Within TASK on r2SCAN geometries, GaN (P63mc) with Hg on 6.25% of the Ga sites (2.7×10²¹ cm⁻³) (periodic array of neutral dopants, at the undoped r2SCAN lattice, no spin-orbit coupling) (remark: not checked against measurements; the valence band edge is ill-defined) is found to have a computed ⟨E_IB⟩ − E_V of the lowest minority-spin gap impurity band of 0.08 eV, a computed onset of the lowest minority-spin impurity band in the gap relative to E_VBM of -0.17 eV, a computed upper edge of the lowest impurity band for minority spin in the forbidden gap relative to the valence-band top of 0.89 eV, an occupancy of the lowest minority-spin impurity band in the band gap of 84 %, a Hg character of the lowest minority spin in-gap impurity band of 18 % and a proportion of the lowest in-gap impurity band localised on the neighbours of Hg (minority spin) of 47 %.

Within LAK on r2SCAN geometries, 4H-SiC (space group P6₃mc) in which Tl replaces 2.78% of the Si atoms (1.3×10²¹ cm⁻³) (periodic array of neutral dopants, site beside 4 C (hexagonal), at the undoped r2SCAN lattice, site symmetry 3m, no spin-orbit coupling) (remark: not checked against measurements; another form is close in energy, and other methods may prefer it; the valence band edge is ill-defined) is found to have a computed ⟨E_IB⟩ − E_V of the lowest minority-spin gap impurity band of 0.12 eV, a computed onset of the lowest minority-spin impurity band in the gap relative to E_VBM of -0.02 eV, a computed upper edge of the lowest impurity band for minority spin in the forbidden gap relative to the valence-band top of 0.65 eV, an occupancy of the lowest minority-spin impurity band in the band gap of 82 %, a Tl character of the lowest minority spin in-gap impurity band of 16 % and a proportion of the lowest in-gap impurity band localised on the neighbours of Tl (minority spin) of 34 %.

2H-WSe2 (P63/mmc) substitutionally doped with tin to 6.7×10²⁰ cm⁻³ (4.17% of the tungsten sites) (bulk layered crystal, periodic array of neutral dopants, at the undoped r2SCAN+rVV10 lattice, site symmetry -6m2, no spin-orbit coupling) was studied in TASK on r2SCAN+rVV10 geometries (remark: not checked against measurements; another form is close in energy, and other methods may prefer it; the valence band edge is ill-defined), where its computed ⟨E_IB⟩ − E_V of the lowest minority-spin gap impurity band equals 0.38 eV, its computed onset of the lowest minority-spin impurity band in the gap relative to E_VBM equals 0.05 eV, its computed upper edge of the lowest impurity band for minority spin in the forbidden gap relative to the valence-band top equals 0.60 eV, its occupancy of the lowest minority-spin impurity band in the band gap equals 33 %, its Sn character of the lowest minority spin in-gap impurity band equals 3 % and its proportion of the lowest in-gap impurity band localised on the neighbours of Sn (minority spin) equals 7 %.